Computed values

crystal, space group, system, theory, calculated band gap [eV]
YSc4N5, I4/m, -, DFT-HSE06, 1.0
CaY2Ru(110) surface, P4/mmm, thickness t = 4.8 Å, HISS, 0.0
BaCa2La3Ge3Sn3, C2, -, r2SCAN+D3(BJ), 0.0
Ga2Al3PAs4, R3m, "(11-20) surface, 8.0 Å film", HISS, 2.1